DFT results

When orthorhombic calcium copper gold germanide (Ca3CuAu6Ge4) [#44] is calculated with r²SCAN, the energy width ΔE of the hyperbolic window is 0.00 eV and the absorptive part ε2 of the interband dielectric function averaged from 800 to 2500 nm is 32.
We ran r²SCAN on orthorhombic potassium copper plutonium sulfide (KCuPu2S4) [#63] and found that its VB1–VB2 splitting in the spin channel of the VBM is 0.02 eV.
We ran r²SCAN on orthorhombic LaCo6Ga6 intermetallic [#71] and found that its La 5d orbital occupancy per atom is 2.6, its occupied La 5d band center relative to the Fermi level is -3.00 eV, its La 4f orbital occupancy per atom is 0.2, its occupied La 4f band center relative to the Fermi level is -1.85 eV, its Co 3d orbital occupancy per atom is 7.7 and its occupied Co 3d band center relative to the Fermi level is -2.71 eV.
We ran r²SCAN on tetragonal lanthanum cobalt ruthenium phosphide (LaCoRuP2) [#119] and found that its ρλ along the worst axis is 20.2 ×10⁻¹⁶ Ω m².
When monoclinic PaIBr [#12] is calculated with r2SCAN+rVV10, the magnetization M is 0.00 Bohr magnetons per atom.
We ran r²SCAN on tetragonal CaRhAuGa2 intermetallic [#129] and found that its ΔEf is -0.66 eV per atom.
When orthorhombic Ga2SnGeS6 [#43] is calculated with HSE, the computed VBM–CBM gap is 2.19 eV.
We ran r²SCAN on rhombohedral Mg12In6Ga intermetallic [#148] and found that its principal EFG component Vzz at the In site is -4.09 ×10²¹ V/m², its (Vxx − Vyy)/Vzz at the In site is 0.98, its modulus of the indium nuclear quadrupole coupling e²Qq/h is 76.3 MHz, its highest pure quadrupole resonance frequency of indium is 11.7 MHz, its principal EFG component Vzz at the Ga site is -5.09 ×10²¹ V/m² and its (Vxx − Vyy)/Vzz at the Ga site is 0.00.